Computed values

Ba2CuMoO6 in I4/mmm / r²SCAN+U / electrons per atom (filled shells, Ba 5p) 5.9 / band centre from the valence band top (filled shells, Ba 5p) -10.46 eV / electrons per atom (filled shells, Cu 3d) 9.2 / band centre from the valence band top (filled shells, Cu 3d) -3.41 eV / electrons per atom (filled shells, Mo 4d) 3.4 / band centre from the valence band top (filled shells, Mo 4d) -4.11 eV